Calculated properties

## Sc5Si3 in P6_3/mcm, hexagonal, neutral V(Sc) (8-fold site), 32-atom cell
rVV10 results
electronic density of states near the Fermi level (within about 0.4 eV): 0.668 states/eV per atom

## YRuSn2, (001) thin film, about 11 Å thick (on the ordered crystal's own axes)
r2SCAN meta-GGA results
electronic density of states near the Fermi level (within about 0.2 eV): 0.510 states/eV per atom